formula	system	method	remark	¹⁷O quadrupole coupling C_Q (eQV_zz/h) [MHz]
amorphous InGaZnO4 of low density (5.24 g/cm³)	O atom (bonded to 3 In and 1 Ga; to 2 In and 1 Ga without the defect; 3.27 Å from the defect) at interstitial H (charge -1; as H on metal; nearest metals Ga at 1.5 Å, Zn at 2.7 Å, Ga at 2.8 Å, Ga at 3.0 Å and In at 3.0 Å)	LAK on r²SCAN geometries	such values missed their lab check; a learned potential made the glass; usually not the lowest form at this charge	1.77